r²SCAN predicts that the (001) surface of Ru4Pt2Ga7 (I4/mmm) has a vacuum work function of 3.36 eV.
r²SCAN predicts that the orthorhombic Au2Pd (031) surface (Immm) has a surface energy σ of 1.15 J/m^2.
r²SCAN gives cubic Rh6Ba4O19 (I23) (remark: the magnetic order is undecided) a net magnetization of 0.41 Bohr magnetons per atom.
HSE06 gives trigonal ordered In6.5Ga1.5Sb11 (P3m1) a computed band gap E_g of 0.00 eV.
r²SCAN gives the orthorhombic CoFeB8 (101) surface (Pmn2_1) a surface energy σ of 1.75 J/m^2.
r2SCAN+rVV10 predicts that the (010) surface of K2ZnSe2 (Ibam) has an IP of 3.99 eV.
r²SCAN gives tetragonal Pd6LaLiB (P4/nmm) a rigidity modulus of 38 GPa and a Young's modulus of 104 GPa.
r2SCAN+rVV10 gives Sn2GeN4 (Fd-3m) a bulk modulus of 208 GPa.